Computed values

bare CaO(100), reaction Ca* + 2 HCl(g) + 2 CO(g) → Ca vacancy holding 2 H + CaCl2(CO)2(g) at a top Ca atom (originally bonded to 5 O), 1.37 nm² cell
functional: HSE06-D3(BJ)//r2SCAN+rVV10
remark: not checked against measurements
overall reaction energy per atom removed: -0.47 eV

bulk Cu2O in Pn-3m, etch reaction 1/2 Cu2O(s) + HCl(g) + pyridine(g) → CuCl(py)(g) + 0.5 H2O(g) (py = pyridine)
functional: HSE06-D3(BJ)//r2SCAN+rVV10
remark: only r2SCAN+rVV10 has a lab check's verdict
overall reaction energy per atom removed: -0.37 eV